Ga4AlN3P2 (space group C2), In substituting for Ga (4-fold site), 1 in 12 | DFT-r2SCAN | substitution energy: 1.0 eV
Ru2FeAl (space group R-3m), Cu substituting for Fe, 1 in 8 | DFT-PBEsol | lattice constant a: 4.172 Å | lattice constant c: 10.22 Å | mean distance from the doped site to its 8 nearest neighbours: 2.578 Å | change in volume per atom: -0.068 %
ZrPtSe2Te2 (space group Cm), sheet, 2 layers | DFT-r2SCAN | calculated band gap: 0.2 eV
ordered PbS0.625Se0.375 (space group #8) | DFT (LDA) | energy of formation: -0.6 eV per atom
MgCo5Ga4 (space group #123) | DFT-r2SCAN | volume: 12 Å³ per atom
TaW6Al (space group P4/mmm), Ge substituting for Al, 1 in 4 | DFT-HSE06 (remark: doubtful: it includes the strain energy of another functional's geometry) | substitution energy: 0.7 eV
(1 1 0)-oriented Ba2LaRhO6 surface (space group #225), 6.0 Å film | DFT-r2SCAN | electron affinity: 3.1 eV
BaTaNO2 (space group #74) | vdW-DF3-opt1 | mean electron mass: 0.32 electron masses